First-principles data

triclinic Ru4SbAs3S4 in P1 by r2SCAN -> volume 16.9 Å³/atom
orthorhombic WLa2N4 (001) in Fddd, film 16.4 angstroms in thickness by r2SCAN+SOC -> calculated smallest direct gap 1.565 eV
hexagonal VMoNb2S8 in P-6m2, Sb substituting for S (Sb_S) (site 1 of 4), 12.5% Sb doping by r2SCAN+D3(BJ) -> lattice constant a 3.230 Å, lattice constant c 25.39 Å, mean distance from the doped site to its 3 nearest neighbours 2.995 Å, change in volume per atom 2.406 %
ReB2-type tungsten diboride (10-10), film 10.1 angstroms in thickness by r2SCAN (remark: doubtful) -> work function 4.34 eV
monoclinic NiHf4Ge4 (110) in C2/m, film 6.9 angstroms in thickness by r2SCAN -> surface energy 2.12 J/m2
MgV2O6 in C2/m, neutral Mg vacancy, 54-atom cell by PBEsol -> net spin moment of the cell 2 μB, largest spin moment on one atom 0.210 μB
tetragonal Zn4PdPt3Ba2 in P-4m2, neutral H interstitial (H_i), 30-atom supercell by HSEsol -> density of states within about 0.4 eV of the Fermi level 0.279 states/eV per atom
tetragonal SnHgRb2Te4 in I-42m, Sr substituting for Rb (Sr_Rb), 1 of 8 replaced by PBEsol (remark: doubtful) -> substitution energy -1.07 eV
cubic GaCo2Ir in F-43m, Mn substituting for Co (Mn_Co) (next to 4 Co and 4 Ir), 1 of 16 replaced by PBEsol -> lattice constant a 5.813 Å, mean distance from the doped site to its 8 nearest neighbours 2.535 Å, change in volume per atom 0.356 %
scheelite strontium tungstate by r2SCAN (remark: doubtful: two programs disagree under PBEsol) -> density 6.292 g/cm³; vs measured: density = 6.35 g/cm³ (scheelite, calculated from X-ray cell)
monoclinic Ga2In2S5Se (100) in C2, film 18.6 angstroms in thickness by HSE06 (remark: doubtful: the cells may differ in a second way, such as a distortion that only some of them made, so their differences needn't come from the stated change) -> electron affinity 4.81 eV
hexagonal AgPdZr (11-20) in P6_3/mmc, film 4.7 angstroms in thickness by LDA -> density of states within about 0.2 eV of the Fermi level 0.836 states/eV per atom